Computed values

* orthorhombic Ni5Al3 [No. 65], O at a vacancy of Ni near Ni on Al's site, replacing one 4j Al atom, with the a axis shorter than b: RPBE (remark: not checked against measurements; probably only metastable against splitting into two defects) formation energy relative to that of off-center O on Al's site, at the 4j Al site -0.66 eV